Computed values

gaseous Zn(SMe), name: (methanethiolato)zinc / ωB97X-D3(BJ) / zero-point energy correction 1.055 eV / ω_min (harmonic) 87 cm⁻¹ / maximum harmonic wavenumber ν̃_max 3164 cm⁻¹